{"compound": "junction of two fcc Rh(111) electrodes with 7.1 C atoms per nm² between them", "system": "listed from the bottom up, close-packed rows parallel, the two leads twinned", "method": "r2SCAN meta-GGA", "remark": "an idealized interface", "q_Bader(C), interlayer average [e]": -0.60, "d_min(C-Rh) [angstrom]": 1.99}
{"compound": "C11b MoSi2(110) homojunction with an interfacial carbon coverage of 11.3 atoms/nm²", "system": "written bottom/top, parallel close-packed rows", "method": "r2SCAN meta-GGA", "remark": "an idealized interface; a lower structure may exist", "q_Bader(C), interlayer average [e]": -1.17, "d_min(C-Si) [angstrom]": 1.84, "d_min(C-Mo) [angstrom]": 2.18}